{"compound": "pretulite (ScPO4)", "system": "+2.4% uniaxial strain along [100]", "method": "MACE-MPA-0 (machine-learned potential)", "energy relative to the unstrained cell [meV/atom]": 3.396, "uniaxial stress, positive in tension [GPa]": 3.956}
{"compound": "dhcp Al", "system": "+1.5% biaxial strain in the (0001) plane", "method": "EAM (force field)", "energy relative to the unstrained cell [meV/atom]": 2.734, "mean in-plane stress, positive in tension [GPa]": 1.751}
{"compound": "ZnGaAlS4", "space_group": "I-4, #82", "system": "-1.2% biaxial strain in the (001) plane", "method": "GGA-PBEsol", "calculated smallest direct gap [eV]": 2.854}
{"compound": "CrIr3", "space_group": "Pm-3m, #221", "system": "-0.75% uniaxial strain along [111]", "method": "DFT-LDA", "density of states within about 0.2 eV of the Fermi level [states/eV per atom]": 0.730, "mean Fermi velocity [10⁵ m/s]": 5.649, "spin polarisation near the Fermi level [%]": 33.80, "largest spin moment on one atom [μB]": 1.313, "energy relative to the unstrained cell [meV/atom]": 1.738, "uniaxial stress, positive in tension [GPa]": -5.518}